{"formula": "ordered CaHf0.5Zr0.5N2", "sg": "P2/m, No. 10", "xc": "r2SCAN", "remark": "doubtful", "effective mass of electrons [m0]": 0.30}
{"formula": "LuNaO2", "sg": "R3m, No. 160", "case": "in the unit cell of NaScO2", "xc": "HSE06+BSE", "remark": "doubtful", "binding energy of the first direct exciton [eV]": 0.758, "EX (lowest bright state) [eV]": 5.309, "589 nm refractive index with excitonic contributions included": 2.001}
{"formula": "AlGaInP3", "sg": "P3m1, No. 156", "case": "ε_biax = +0.5% in the (0001) plane", "xc": "GFN1-xTB (tight binding)", "ΔE vs. the undeformed cell [meV per atom]": 0.469, "average in-plane stress (tensile positive) [GPa]": 0.650}
{"formula": "Sr4N2HI", "sg": "R-3m, No. 166", "xc": "HSE06", "elastic stiffness coefficient c33 [GPa]": 69.79, "elastic stiffness coefficient c44 [GPa]": 23.44, "Poisson's ratio (Voigt–Reuss–Hill average)": 0.231, "longitudinal wave speed cL in a polycrystal [km s⁻¹]": 4.266, "polycrystalline shear wave velocity [km s⁻¹]": 2.524, "Debye temperature derived from elastic moduli [K]": 291.4}
{"formula": "Sb2B3P4As", "sg": "R3m, No. 160", "case": "in the unit cell of Al2B3P4As", "xc": "PBEsol", "DOS within ~0.2 eV of EF [states/eV per atom]": 0.210}
{"formula": "CuPtZr4", "sg": "I422, No. 97", "xc": "PET-OMAD-S (machine-learned potential)", "volume per atom [Å^3/atom]": 19}
{"formula": "MgO", "sg": "P42/mnm", "xc": "r²SCAN+D3(BJ)-ATM", "static dielectric constant": 5, "measured": "MgO (periclase, Fm-3m): static permittivity 9.8"}
{"formula": "Ga2SiSe", "sg": "I-42d, No. 122", "xc": "PET-OMAD-S+D3(BJ) (machine-learned potential)", "remark": "without LO-TO splitting", "highest optical phonon frequency at Γ [cm⁻¹]": 416}
{"formula": "La2YScO6", "sg": "P-6m2", "xc": "HSE06", "E_form [eV atom⁻¹]": -3.4}
{"formula": "TiSiO4", "sg": "P6_3mc, No. 186", "xc": "PBEsol", "effective mass of electrons [m0]": 2.76}
{"formula": "ZnLi2F4", "sg": "I4/mmm, No. 139", "xc": "PBEsol", "E_form [eV atom⁻¹]": -2.5}
{"formula": "B2 MnZn", "xc": "RPA@PBEsol", "remark": "doubtful: it includes the strain energy of another functional's geometry", "E_form [eV atom⁻¹]": 0.0}